Computed values

Calculations on the fluorinated (111) surface of bixbyite Y$_2$O$_3$ with 3.1 bridging F atoms per nm², following adsorption of 4.1 HF per nm² (1.94 nm² supercell) with r2SCAN+rVV10 (remark: a rebuilt layer, which a real surface needn't reach) yield an E$_{vac}$(modified) − E$_{vac}$(unmodified), each relative to the potential deep in the slab of -0.97 eV. With r2SCAN on r2SCAN+rVV10 geometries, we obtain for a C atom (bonded to 2 O) of intact adsorbed CO2 on F/a-Al$_2$O$_3$ at 7.2 F atoms nm⁻² (at a coverage of 0.90/nm²) (remark: one small patch, and a learned potential made the glass; the surface is metastable, as it has a lower form; less sure, as electrons probably drifted into a level that the hole pulls down) a Q$_{Bader}$ of C (final state, incl. core-hole charge) of 1.16 e and an increase in the adsorbate's Bader electron population with the core hole (an overestimate of the charge transfer) of 0.27. With HISS, we obtain for Pd on In's site in zinc-blende InP (F-43m) (net spin 3 μB at charge 0 and 2 μB at charge -1) (remark: the spin is unsure; from an extrapolated curve; such barriers missed their lab check, and real ones can be far lower) a ΔE$_b$ for electron capture, q = 0 (classical, from potential energy curves along the configuration coordinate) of 0.72 eV. With ωB97M-V/SMD//B3LYP-D4, we obtain for the third transition state in the aqueous cleavage of the Si-Si bond of Si(OH)2-Si on an edge of a ten-atom cage cut from silicon and capped with H, as on a (100) face (a cluster model of silicon) by NH2O⁻ (3 further explicit waters, etchant at 1 mol/L, associative path; at this point: H transfer) a central Si atomic charge (IAO) of 1.53 e and a leaving-silicon IAO charge of -0.16 e. With PBEsol ΔSCF on r2SCAN+rVV10 geometries, we obtain for a Cl atom (bonded to Si, and to Cu of the surface) of intact adsorbed SiMe3Cl on pristine Cu$_2$O(111) (at a coverage of 0.81/nm²) (remark: its lab check passed, but had no case like this; another termination may be more stable; the surface is metastable, as it has a lower form; includes a rearrangement of the slab; at best metastable, as a reacted form is lower) a Cl 2p3/2 binding energy (referenced to the vacuum level of the adsorbate-free surface, calibrated to one measured line) of 205.51 eV. Calculations on the gas-phase reaction Al(CH3CH(CH3)O)(CH3)2 + SiH3NHSiH3 → Al(N(SiH3)2)(CH3)2 + CH3CH(CH3)OH (second reactant: a molecular model of an imide bridge; surface modeled: silicon nitride) with ωB97X-D3(BJ) yield a Δ$_r$S(298 K, 1 bar) of -20.2 J/(mol K). Calculations on a single Rh adatom at a B step (with a triangular microfacet) of Ag(111) with transition-state theory on RPBE with r2SCAN+rVV10's prefactor (remark: the same calculation in r2SCAN+rVV10 missed its lab check on barriers; the adatom is metastable, as it's lower once it enters or rearranges the surface) yield a single-path hop rate of a step-attached adatom along the step foot at 25 °C of 790000 s⁻¹, a single-path hop rate of a step-attached adatom along the step foot at 100 °C of 1.6e+07 s⁻¹, a single-path hop rate of a step-attached adatom along the step foot at 250 °C of 4.7e+08 s⁻¹ and a single-path hop rate of a step-attached adatom along the step foot at 400 °C of 3.1e+09 s⁻¹. Calculations on an O atom (bonded to 3 In and 1 Zn; 3.83 Å from the defect) at interstitial H (charge +1; as a hydroxyl; nearest metals In at 2.6 Å, In at 2.8 Å, In at 2.9 Å, In at 2.9 Å and In at 3.1 Å) in amorphous In-Zn-O with In:Zn = 5:1 with HSE06 on r2SCAN geometries (remark: such values missed their lab check; a learned potential made the glass) yield a ¹⁷O QCC (C_Q) of -2.11 MHz. Calculations on the Lu–Li complex (Lu$_\text{Hf}$–Li$_\text{i}$) in monoclinic hafnium dioxide (P2$_1$/c) (charge +1, spin 1/2, about C1 symmetry, nucleus: O with 3 Hf at 2.04 to 2.17 Å, 2.72 Å from the atom with the most spin) with hybrid DFT (HSE06) yield a Fermi contact hyperfine coupling a$_{iso}$ of ¹⁷O of -11.6 MHz, an anisotropic ¹⁷O hyperfine coupling constant b (A∥ = a + 2b) of -11.9 MHz, a ¹⁷O nuclear quadrupole coupling e²Qq/h of -1.35 MHz, a η$_{EFG}$ of 0.56, a Voronoi spin population of the atom of 0.068 electrons and a s contribution to the site's PAW-sphere spin magnetisation of 0.002 electrons. With DFT (r2SCAN), we obtain for V_Si near the interface of HfO$_2$/SiO$_2$ on Si(110) (in Si, 6.5 Å from interface 1 (upper Si(110) face in contact with SiO$_2$), site coordinated by 4 Si) (remark: one site in one model; a nearby site is lower; a lower state of another sort isn't counted; a broken-symmetry spin state; the same calculation in HSE06 missed its lab check) an E$_t$ − E$_v$ (+1/0), Si of 0.01 eV and an E$_t$ − E$_v$ (0/-1), Si of 0.54 eV. With PBEsol on r2SCAN+rVV10 geometries, we obtain for a T-phase (P42/nmc) Hf$_{0.5}$Zr$_{0.5}$O$_2$ (100) film with 8 layers of metal ions and vacuum on both sides (3.6 × 3.6 × 5.2 Å cell setting, Hf/Zr ordered in alternate layers, 2 O removed per 37 Å² of each surface and 2 F added per atom removed) (remark: not checked against measurements; the bare film is only metastable; it may have no barrier to the lower form; only metastable) a reaction energy relative to the bare film per O replaced by 2 F, consuming HF and releasing H$_2$O (negative if favorable) of -2.245 eV. Calculations on P on Si's site with added H near the interface of nitrided SiO2 on the polar faces of 4H-SiC (3.3 Å from interface 1 into the 4H-SiC, Si-face (0001) 4H-SiC in contact with nitrided SiO$_2$) with hybrid DFT (HSE06) (remark: one site in one model; this method missed its lab check) yield an isotropic hyperfine constant a$_{iso}$ for P-31 on the atom carrying the most spin, charge state +1 of 807.6 MHz. Calculations on a Ti atom (in Cl2Ti; bonded to 2 Cl, and to 4 W of the surface) of the adsorbed product of the step TiCl3* → TiCl2* + Cl* (earlier: TiCl4 dissociates at its bond to Cl) on bare W(110) slab (at a coverage of 0.88/nm²) with PBEsol ΔSCF on r2SCAN+rVV10 geometries (remark: its lab check passed, but had no case like this; its calibration, in a metal, may not carry over; the product may have lower forms; less sure for a transition metal in a compound) yield an E$_B$(Ti 2p3/2) (E$_F$ = 0, calibrated to one experimental line) of 453.95 eV. With RPBE//r2SCAN+rVV10, we obtain for the removal of one surface atom as TaF(g) on TaN(100) slab (cubic polymorph), initially bare, with F surface coverage of 7.8 atoms per square nanometre (0.77 nm² supercell) (remark: not checked against measurements; an upper bound; r2SCAN+rVV10's magnetism here may be an artefact; the starting surface has a lower form) a removal energy at the easiest site found, with any ligands taken from the surface of 6.26 eV. Calculations on a Zn atom (bonded to 4 O; 3.34 Å from the defect) at an O vacancy holding one H (charge -1; as H on metal; the missing O was bonded to 2 Ga and 1 Zn; nearest metals Ga at 1.8 Å, Ga at 1.9 Å, Ga at 3.1 Å, Ga at 3.1 Å and Zn at 3.3 Å) in amorphous Ga-Zn oxide (Ga:Zn = 2:1) with DFT (r2SCAN) (remark: not checked against measurements; a learned potential made the glass; metals trap two of the electrons; without the cell's charged background, about 0.2 eV higher per unit of positive charge; with the core hole its sign may differ) yield a Zn 1s binding energy shift without final-state effects, relative to the Zn average in the defect-free film of -0.43 eV and an initial-state Zn 1s core-level binding energy shift relative to the same atom in the defect-free structure of 0.43 eV. Calculations on an ordered monolayer of the alkyne C8H6 (Si-H* + R-C≡CH → Si-CH=CHR*, R = phenyl) on Si(110), with one H on each top Si atom (3.19 molecules per nm², 2 per cell) with rev-vdW-DF2 (remark: not checked against measurements) yield an average reaction energy per adsorbate (uncoated surface and gas as reference, negative = favourable) of -2.38 eV and an area-normalised energy of reaction between the uncoated substrate and the vapour (negative when exothermic) of -7.6 eV/nm². With PBE0-D3(BJ) on r2SCAN+rVV10 geometries, we obtain for the reaction Si-O + H2S → Si-SH + H-O of one molecule with one Si-O bond in bridged organosilica glass (SiCOH) with 25% CH$_2$ and 75% O bridges (simulated as Si$_{32}$C$_{16}$O$_{48}$H$_{32}$) (one site picked for a low-lying TS, d(Si–O) = 1.63 Å, ∠Si–O–Si = 138°, attacked Si bound to 3 O + 1 C, leaving O to 2 Si) (remark: the same calculation in r2SCAN+rVV10 missed its lab check on reaction energies; the glass is a bond-switching model) a Δ$_r$E relative to the infinitely separated molecule and glass, negative if exoergic of 0.86 eV. Calculations on an F atom (in a molecule with no bond to the surface; bonded to Cl) of intact adsorbed ClF3 on amorphous InGaZnO4 with 6.9 OH per nm² (coverage 0.86 per nm²) with PBEsol ΔSCF on r2SCAN+rVV10 geometries (remark: not checked against measurements; one small patch, and a learned potential made the glass; the surface is metastable, as it has a lower form; at best metastable, as a reacted form is lower; less sure, as electrons probably drifted into a level that the hole pulls down) yield a ΔBE(F 1s) vs. F bonded to Cl at 1.71 Å in ClF$_3$(g) of -2.62 eV. Calculations on AlN (P63mc) with Se on 2.78% of the N sites (1.3×10²¹ cm⁻³) (periodic array of neutral dopants, at the undoped r2SCAN lattice, site symmetry m, no spin-orbit coupling) with LAK on r2SCAN geometries (remark: not checked against measurements) yield an energy change from undoped to doped crystal for the lowest majority-spin sublevel of the conduction band minimum of -1.583 eV, a spectral weight of the lowest-energy component of the split conduction band edge E$_c$ for majority-spin electrons of 14 %, a doping-induced shift of the second-lowest majority-spin CBM sublevel of 0.050 eV and a second-lowest split CB-edge level spectral weight, majority spin of 74 %. Calculations on a neutral Cd atom on In's site in H-terminated InP(001)-(2×2) (one H per dimer, 1.39 nm² cell) with RPBE//r2SCAN+rVV10 (remark: r2SCAN+rVV10 missed its lab check) yield a segregation energy from the tenth atomic layer to the second atomic layer (negative if favourable) of -0.37 eV, a segregation energy from the tenth atomic layer to the fourth atomic layer (negative if favourable) of -0.33 eV, a segregation energy from the tenth atomic layer to the sixth atomic layer (negative if favourable) of -0.07 eV and a segregation energy from the tenth atomic layer to the eighth atomic layer (negative if favourable) of -0.05 eV. Calculations on the P-4m2 phase of InAlP$_2$ with zinc substituted for 3.12% of its indium atoms (3.4×10²⁰ dopants per cm³) (ordered alloy, neutral dopants in a periodic supercell, undoped r2SCAN lattice parameters, without SOC) with DFT (r2SCAN) (remark: the same calculation in HSE06 missed its lab check) yield an optical (conductivity) effective mass of holes of 0.601 m₀ and an unscreened plasma frequency of 0.884 eV. With r2SCAN+rVV10, we obtain for the reaction Cu* + Cl* + HCOOH(g) → Cu vacancy + Cu(HCOO)(g) + HCl(g) at a top Cu atom (originally bonded to 3 Cl) on CuCl(110) slab (1.60 nm² supercell) (remark: this method missed its lab check on which materials etch; the whole slab distorted, so it may not be the real surface) an overall reaction energy per removed atom of 3.73 eV. Calculations on the reaction C=C + HBr → C(Br)-CH of one molecule with one C=C bond in hydrogenated amorphous carbon (a-C:H) with 36% H (modelled as C96H54) (mean over 3 typical bonds) with r2SCAN+rVV10 (remark: barely checked against measurements; the glass is a bond-switching model; probably about 0.2 eV too low, to judge by coupled cluster on molecules; many such bonds gave no path) yield a TS energy (relative to the isolated molecule and bare glass) of 1.70 eV. With DFT (r2SCAN), we obtain for an O atom (bonded to 4 Zn; 3.60 Å from the defect) at interstitial H (charge -1; as H on metal; nearest metals Zn at 1.6 Å, Ga at 1.7 Å, Ga at 3.1 Å, Zn at 3.2 Å and Zn at 3.4 Å) in amorphous Ga-Zn-O with Ga:Zn = 1:5 (remark: not checked against measurements; a learned potential made the glass; usually not the lowest form at this charge; without the cell's charged background, about 0.2 eV higher per unit of positive charge; with the core hole its sign may differ) an O 1s binding energy shift without final-state effects, relative to the O average in the defect-free film of -0.39 eV and an initial-state O 1s core-level binding energy shift relative to the same atom in the defect-free structure of 0.07 eV. With DFT (r2SCAN), we obtain for an O atom (bonded to 3 In at 2.03 to 2.22 Å) in amorphous InGaZnO_x (In/Ga/Zn molar ratio 1/4/1) (sample 4, generated by quenching, no defect introduced) (remark: such values missed their lab check; a learned potential made the glass) a ¹⁷O QCC (C_Q) of 3.83 MHz and a quadrupolar asymmetry of 0.88. Calculations on an ordered monolayer of the amine C18H39N (R-NH2 → RNH2*, R = octadecyl) on clean RuO$_2$(110) (molecular coverage 2.55 nm⁻², 1 per periodic cell) with optB88-vdW on rev-vdW-DF2 geometries (remark: not checked against measurements; r2SCAN+rVV10's magnetism here may be an artefact; noisy by about 0.05 eV) yield a bare-surface work function Φ$_0$ of 5.75 eV. Calculations on (100) cleavage through a layer of substitutional Al on Ti sites in titanium mononitride (Fm-3m) (Al sheet, 2.79 per nm² or 1 per 4 primitive cells of the plane, charge-balanced cell, separation between atomic planes 2.12 Å apart, outermost atoms Ti and N on either side) with r2SCAN+rVV10 on r2SCAN geometries (remark: not checked against measurements) yield a change in rigid work of separation per Al atom relative to the pure crystal of -0.07 eV, a σ$_{max}$ of the rigid traction–separation curve (estimated at the r²SCAN peak position) of 33.8 GPa and a relative shift of the maximum traction from the pure-crystal value, estimated at the opening of maximum traction in r2SCAN of -0.5 %. Calculations on one H2 molecule in La$_2$Si$_2$O$_7$ (amorphous) (energetically preferred site in one glass model, centered 2.55 Å from the nearest atom of the unperturbed network, closest approach H–O at 2.25 Å) with rev-vdW-DF2 on r2SCAN+rVV10 geometries (remark: not checked against measurements; a learned potential made the glass) yield an insertion energy (from the gas phase, negative when bound) of 0.02 eV. With ωB97M-V/SMD//B3LYP-D4, we obtain for the aqueous cleavage of the Si-Si bond of SiF3-SiH2F (a cluster model of silicon) by F⁻ (3 further explicit waters, etchant at 1 mol/L, associative path) (remark: this method missed its lab check; no saddle was found, so a constrained structure stands in for it) a Gibbs free energy of the first transition state (Si-F bond formation) relative to the separated reactants at 25 °C of 28.5 kJ/mol and a ΔG$_{TS3}$ relative to the separated reactants, Si-Si cleavage, 25 °C of 37.8 kJ/mol. Calculations on the attack of two HF on the Si–N bond of Si(OSiH$_3$)$_2$(NH$_2$)–NHSiH$_3$ (SiON cluster model) in water (with 3 extra water molecules treated explicitly, 1 mol L⁻¹ preassembled etchant, via an associative pathway) with r2SCAN-D4/SMD//B3LYP-D4 (remark: this method missed its lab check; the change with temperature is unreliable; probably overstates the barrier, as another protonated group would leave first; rough, as its top isn't a saddle; ωB97M-V's Si-N barriers are far below those from measured etch rates) yield a log₁₀(k$_{TST}$/s⁻¹) per bond (80 °C, [preassociated etchant] = 1 M) of 9.2. Calculations on the reaction MoO2I2* → MoOI2* + O* on Mo(110) precovered with 7.1 CH3 per nm² (1.12 nm² cell) with optB88-vdW//rev-vdW-DF2 (remark: the same calculation in rev-vdW-DF2 missed its lab check on clean surfaces' barriers; the saddle has no imaginary mode on a rigid slab) yield a barrier height from the adsorbed reactant to the transition state of 0.56 eV, an apparent activation energy relative to the gas-phase reactant of -2.68 eV and a change in apparent activation energy relative to the clean surface, both measured from the gas phase of 3.07 eV. With RPBE//r2SCAN+rVV10, we obtain for the ligand transfer F* + AlCl(CH3)2 → Cl* + AlF(CH3)2, which hands Cl to a top Si atom (originally bonded to 3 N and 1 F) on β-phase Si$_3$N$_4$(0001) with surface densities of 6.0 nm⁻² for fluorine and 6.0 nm⁻² for NH (1.50 nm² supercell) (remark: r2SCAN+rVV10 missed its lab check on barriers; a higher saddle may lie on the way) an E$_a$ from the adsorbed state of 1.59 eV, a transition state energy with respect to the separated reactants of 1.66 eV and an overall energy barrier, desorption included (largest energy rise from any state to any later state) of 1.66 eV.